Calculated properties

Compound	Space group	Functional	Remark	Bulk over shear modulus	Longitudinal sound speed [km/s]	Transverse sound speed [km/s]	Mean sound speed [km/s]	Debye temperature [K]	Minimum lattice thermal conductivity [W/(m K)]
C6H5IN2O2	P-1	r²SCAN+rVV10	-	2.48	3.13	1.60	1.80	238	0.70
Zr2Ru6B	Fm-3m	r2SCAN	metallic, and in good metals electrons carry most of the heat	2.37	6.16	3.20	3.58	439	1.2
NaH$_{2}$PO$_{4}$·2H$_{2}$O	P2$_{1}$2$_{1}$2$_{1}$	r2SCAN	-	1.97	4.82	2.65	2.95	416	1.3
Sr3Pd8In	R3m	r2SCAN	metallic, and in good metals electrons carry most of the heat	3.44	3.91	1.79	2.02	223	0.58
Ba6Ag2O	P21/c	r2SCAN	metallic, and in good metals electrons carry most of the heat	2.35	2.38	1.24	1.39	120	0.23
SrBa$_{3}$Te$_{4}$	Cmmm	r²SCAN+rVV10	-	1.71	3.43	1.97	2.19	188	0.34
Bi$_{2}$Sn$_{4}$Sb	R$\bar{3}$m	r²SCAN+rVV10	metallic, and in good metals electrons carry most of the heat	1.75	3.23	1.84	2.04	195	0.40
Bi$_{2}$IrSr$_{6}$	P$\bar{6}$2m	r²SCAN+rVV10	metallic, and in good metals electrons carry most of the heat	1.73	3.14	1.80	2.00	181	0.35
Ta$_{2}$ZnO$_{6}$	P321	r2SCAN	-	2.16	6.38	3.41	3.81	509	1.5
C$_{16}$H$_{24}$AgKN$_{4}$O$_{12}$	I4/m	r²SCAN+rVV10	-	2.99	3.91	1.88	2.11	302	0.98
MnNbO4	Pm	r²SCAN+U	-	1.72	6.08	3.48	3.87	506	1.4
Ga$_{10}$CuLa$_{2}$	I4/mmm	r2SCAN	metallic, and in good metals electrons carry most of the heat	1.87	4.42	2.47	2.75	305	0.72
CuHg2GaSe4	I-42m	r²SCAN+rVV10	-	3.24	3.49	1.63	1.83	187	0.44
Al$_{4}$Pt$_{2}$LaSi	P4/nmm	r2SCAN	metallic, and in good metals electrons carry most of the heat	2.01	5.19	2.84	3.17	356	0.86
IrSnS$_{3}$	P2$_{1}$/m	r²SCAN+rVV10	metallic, and in good metals electrons carry most of the heat	1.89	3.56	1.98	2.21	241	0.57
NbCrBa$_{2}$O$_{6}$	P6$_{3}$/mmc	r²SCAN+U	-	1.63	6.54	3.79	4.21	527	1.4